{"compound": "ε-InSe", "space_group": "P-6m2", "system": "Si substituting for In (site 2 of 2), 1 in 16", "method": "PBE+D3(BJ)", "substitution energy E_sub [eV]": 1.5}
{"compound": "Pt3Se4Te2", "space_group": "P3m1", "system": "Bi dopant on a Te site (site 1 of 2), 1 out of 8", "method": "PBE+D3(BJ)", "substitution energy E_sub [eV]": 0.1}
{"compound": "calcium cadmium fluoride (CaCdF4)", "space_group": "R-3m", "system": "Al dopant on a Ca site, 1 out of 4", "method": "MACE-MPA-0 (machine-learned potential)", "substitution energy E_sub [eV]": 2.2}
{"compound": "Ge3Si3N8", "space_group": "Cc", "system": "Ga dopant on a Ge site (site 2 of 3), 1 out of 6", "method": "GGA-PBE", "substitution energy E_sub [eV]": 1.0}
{"compound": "Cr2AlB2", "space_group": "Cmmm", "system": "Ga substituting for Al, under +1% of biaxial strain in the (100) plane (on the ordered crystal's own axes), 1 in 5", "method": "r²SCAN", "remark": "doubtful: it includes the strain energy of another functional's geometry", "substitution energy E_sub [eV]": 0.8}
{"compound": "Ga3AlAs3Sb", "space_group": "Pmm2", "system": "Si dopant on an As site (site 1 of 3), 1 out of 12", "method": "GGA-PBEsol", "substitution energy E_sub [eV]": 1.4}
{"compound": "MgPbSSe", "space_group": "R3m", "system": "Sb dopant on a S site, 1 out of 7", "method": "GGA-PBE", "substitution energy E_sub [eV]": 2.3}
{"compound": "GeSi3O8", "space_group": "P2/m", "system": "Al dopant on a Ge site, 1 out of 4", "method": "rev-vdW-DF2", "remark": "doubtful: it includes the strain energy of another functional's geometry", "substitution energy E_sub [eV]": -3.1}